Computed values

crystal, space group, method, result
VFe2B4, Immm, r²SCAN, intermediate-to-maximum principal plasma frequency ratio 0.83; solar absorptivity of a planar surface 44 %; light transmittance τv of a layer of thickness 10 nm under daylight illumination 23 %; plasmonic FOM (−Re ε/Im ε) at 633 nm 0.00; spectral reflectance at 633 nm 53 %; absolute reflectance anisotropy between polarizations at 633 nm 3 points
Zr4CuO2, Cmcm, r²SCAN, intermediate-to-maximum principal plasma frequency ratio 0.78; solar absorptivity of a planar surface 43 %; light transmittance τv of a layer of thickness 200 nm under daylight illumination 0.00 %; plasmonic FOM (−Re ε/Im ε) at 555 nm 0.06; spectral reflectance at 555 nm 55 %; absolute reflectance anisotropy between polarizations at 555 nm 1 points
tetragonal TaWSi4, P4/mmm, r²SCAN, intermediate-to-maximum principal plasma frequency ratio 1; solar absorptivity of a planar surface 52 %; light transmittance τv of a layer of thickness 200 nm under daylight illumination 0.00 %; plasmonic FOM (−Re ε/Im ε) at 555 nm 0.00; spectral reflectance at 555 nm 48 %; absolute reflectance anisotropy between polarizations at 555 nm 12 points
orthorhombic Fe5Co6Al, Immm, r²SCAN, intermediate-to-maximum principal plasma frequency ratio 0.97; solar absorptivity of a planar surface 39 %; light transmittance τv of a layer of thickness 200 nm under daylight illumination 0.00 %; plasmonic FOM (−Re ε/Im ε) at 555 nm 0.00; spectral reflectance at 555 nm 53 %; absolute reflectance anisotropy between polarizations at 555 nm 1 points
cubic MgPd2Si, Fm-3m, r²SCAN, intermediate-to-maximum principal plasma frequency ratio 1; solar absorptivity of a planar surface 30 %; light transmittance τv of a layer of thickness 10 nm under daylight illumination 73 %; plasmonic FOM (−Re ε/Im ε) at 633 nm 2.03; spectral reflectance at 633 nm 72 %; absolute reflectance anisotropy between polarizations at 633 nm 0 points
orthorhombic hexavanadium tridecaoxide, Fmmm, r²SCAN, intermediate-to-maximum principal plasma frequency ratio 0.29; solar absorptivity of a planar surface 69 %; light transmittance τv of a layer of thickness 10 nm under daylight illumination 75 %; plasmonic FOM (−Re ε/Im ε) at 633 nm 0.00; spectral reflectance at 633 nm 32 %; absolute reflectance anisotropy between polarizations at 633 nm 39 points
orthorhombic TiGaGe, Cmcm, r2SCAN+rVV10, intermediate-to-maximum principal plasma frequency ratio 0.99; solar absorptivity of a planar surface 45 %; light transmittance τv of a layer of thickness 10 nm under daylight illumination 18 %; plasmonic FOM (−Re ε/Im ε) at 633 nm 0.00; spectral reflectance at 633 nm 51 %; absolute reflectance anisotropy between polarizations at 633 nm 12 points
tetragonal Sc3TiNi4, P4/mmm, r²SCAN, intermediate-to-maximum principal plasma frequency ratio 1; solar absorptivity of a planar surface 42 %; light transmittance τv of a layer of thickness 10 nm under daylight illumination 43 %; plasmonic FOM (−Re ε/Im ε) at 633 nm 0.00; spectral reflectance at 633 nm 39 %; absolute reflectance anisotropy between polarizations at 633 nm 7 points
Nd2InGa2, P4/mbm, r2SCAN+rVV10, intermediate-to-maximum principal plasma frequency ratio 1; solar absorptivity of a planar surface 45 %; light transmittance τv of a layer of thickness 10 nm under daylight illumination 20 %; plasmonic FOM (−Re ε/Im ε) at 633 nm 0.00; spectral reflectance at 633 nm 51 %; absolute reflectance anisotropy between polarizations at 633 nm 15 points
rhombohedral In3S, R-3m, r2SCAN+rVV10, intermediate-to-maximum principal plasma frequency ratio 1; solar absorptivity of a planar surface 33 %; light transmittance τv of a layer of thickness 10 nm under daylight illumination 18 %; plasmonic FOM (−Re ε/Im ε) at 633 nm 0.46; spectral reflectance at 633 nm 67 %; absolute reflectance anisotropy between polarizations at 633 nm 6 points
tetragonal LaBiSb, P4/nmm, r2SCAN+rVV10, intermediate-to-maximum principal plasma frequency ratio 0.97; solar absorptivity of a planar surface 40 %; light transmittance τv of a layer of thickness 10 nm under daylight illumination 26 %; plasmonic FOM (−Re ε/Im ε) at 633 nm 0.12; spectral reflectance at 633 nm 55 %; absolute reflectance anisotropy between polarizations at 633 nm 1 points
Sc4Pt3Ga, R-3m, r²SCAN, intermediate-to-maximum principal plasma frequency ratio 1; solar absorptivity of a planar surface 40 %; light transmittance τv of a layer of thickness 10 nm under daylight illumination 50 %; plasmonic FOM (−Re ε/Im ε) at 633 nm 0.49; spectral reflectance at 633 nm 52 %; absolute reflectance anisotropy between polarizations at 633 nm 2 points
tetragonal Fe6Ga2C, P4/mmm, r²SCAN, intermediate-to-maximum principal plasma frequency ratio 1; solar absorptivity of a planar surface 46 %; light transmittance τv of a layer of thickness 10 nm under daylight illumination 25 %; plasmonic FOM (−Re ε/Im ε) at 633 nm 0.00; spectral reflectance at 633 nm 53 %; absolute reflectance anisotropy between polarizations at 633 nm 3 points
AlB2-type niobium diboride, -, r²SCAN, intermediate-to-maximum principal plasma frequency ratio 0.96; solar absorptivity of a planar surface 25 %; light transmittance τv of a layer of thickness 10 nm under daylight illumination 23 %; plasmonic FOM (−Re ε/Im ε) at 633 nm 0.66; spectral reflectance at 633 nm 69 %; absolute reflectance anisotropy between polarizations at 633 nm 2 points
tetragonal Pr2WC2, P4_2/mnm, r²SCAN, intermediate-to-maximum principal plasma frequency ratio 1; solar absorptivity of a planar surface 49 %; light transmittance τv of a layer of thickness 200 nm under daylight illumination 0.00 %; plasmonic FOM (−Re ε/Im ε) at 555 nm 0.00; spectral reflectance at 555 nm 45 %; absolute reflectance anisotropy between polarizations at 555 nm 0 points
cubic Zr3TlN, Pm-3m, r²SCAN, intermediate-to-maximum principal plasma frequency ratio 1; solar absorptivity of a planar surface 45 %; light transmittance τv of a layer of thickness 10 nm under daylight illumination 16 %; plasmonic FOM (−Re ε/Im ε) at 633 nm 0.00; spectral reflectance at 633 nm 46 %; absolute reflectance anisotropy between polarizations at 633 nm 0 points